compound  space group  system  method  remark  result
tetragonal ReK₂F₄Cl₂  P4/mmm, No. 123  P = 6 GPa  vdW-DF-cx  -  computed band-gap energy 0.00 eV
cubic caesium tin bromide  -  ε_biax = -0.5% in the (110) plane  PET-OMAD-S (machine-learned potential)  -  strain energy Es 0.214 meV atom⁻¹; average in-plane stress (tensile positive) -0.178 GPa
Zr6C5  C2/m  -  PET-OMAD-S (machine-learned potential)  -  volume per atom 14.0 Å³/atom
trigonal Mg₃PSb  P3m1, No. 156  P = 4 GPa  GW (G0W0 from LDA)  -  computed band-gap energy 1.10 eV
SbGaSe2Te  -  sheet, -0.5% biaxial strain in its plane  r2SCAN meta-GGA  doubtful: it includes the strain energy of another functional's geometry  strain energy Es 2.402 meV atom⁻¹
rock-salt indium(II) selenide  Fm3̄m, No. 225  P = 1 GPa  WC+SOC  -  density of states N(E) averaged over approximately EF ± 0.2 eV 0.507 states/eV per atom
NiCdTi2O6  R3  -  PW91  doubtful: it includes the strain energy of another functional's geometry  ΔEf -2.25 eV per atom
monoclinic SrBaP₄O₁₂  P2/m, No. 10  -  PET-OMat-S (machine-learned potential)  -  volume per atom 11.7 Å³/atom
orthorhombic AlGaNAs  Pmm2, No. 25  constrained to the GaAlNP lattice  GGA-PBEsol  -  density of states N(E) averaged over approximately EF ± 0.2 eV 0.158 states/eV per atom; average electron speed at the Fermi level 3.880 10⁵ m/s
MoReS2Se2  P3m1  at 1.5 GPa  PBE+D3(BJ)  -  density of states N(E) averaged over approximately EF ± 0.2 eV 0.449 states/eV per atom
CaCu2Ge2  I4/mmm  -  SCAN  doubtful: it includes the strain energy of another functional's geometry  ΔEf -0.45 eV per atom
Ca3Pb  Pm-3m  -1% biaxial strain in the (110) plane  r2SCAN meta-GGA  doubtful: the average over energy may be far from the value at the Fermi level itself, and can even change the other way  density of states N(E) averaged over approximately EF ± 0.2 eV 0.319 states/eV per atom; average electron speed at the Fermi level 1.592 10⁵ m/s
AgCuS  Cmcm  +3% biaxial strain in the (001) plane  GGA-PBE  -  longest Cu bond length in the first coordination shell 2.404 Å; ε⊥ (normal to the (001) plane) -2.776 %
SnGeSSe  P21/m  -1.5% biaxial strain in the (001) plane  GW (G0W0 from PBEsol)  -  computed smallest valence-to-conduction band gap at the same k-point 1.105 eV
trigonal GaIn₂P₃  P3m1, No. 156  under +2.4% shear between [11̄00] and [112̄0]  GW (G0W0 from PBE)  -  computed band-gap energy 1.08 eV
trigonal Na₄PNF₂  P3m1, No. 156  P = 3 GPa  GGA-PBE  -  computed band-gap energy 0.00 eV